DFT results

Formula & System & Theory & Remark & E_slab+ads − E_slab − E_ads,free [eV] \\
\hline
AlCl₃ adsorbed on GaN(0001) with NH₂ on 3/4 of the top Ga atoms and NH₃ on the remaining 1/4 & adsorbed as the whole molecule, 0.95 per square nanometre & RPA@PBEsol//r²SCAN+rVV10 & not checked against measurements; the slab has an unscreened polarization field; counts from the monomer, though the vapour can be largely dimers & -1.62 \\
MoOCl4 adsorbed on bare C54-TiSi2(001) & coverage 0.64 per nm², intact & optB88-vdW & not checked against measurements; partly dissociated, with a bond stretched by over 18%; the thin slab distorts; the surface is metastable, as it has a lower form; at best metastable, as a reacted form is lower in r2SCAN+rVV10 & -6.43 \\